Simulation summary

[r²SCAN with half a core hole] amorphous InGaZnO4, O atom (of a hydroxyl; neighbours Zn at 1.95 Å (which has 4 O), In at 2.11 Å (6 O), In at 2.41 Å (6 O); H at 0.979 Å; 0.98 Å from the defect) at interstitial H (charge +1; as a hydroxyl; nearest metals Zn at 2.3 Å, Zn at 2.5 Å, In at 2.5 Å, In at 2.6 Å and In at 2.8 Å), 1 eV broadening, energy scale calibrated to ZnO's measured peak (remark: not checked against measurements; a learned potential made the glass): peak cross-section of the O K-edge absorption (1st of 3 peaks) = 0.83 Mb, peak cross-section of the O K-edge absorption (2nd of 3 peaks) = 1.15 Mb, peak cross-section of the O K-edge absorption (3rd of 3 peaks) = 0.85 Mb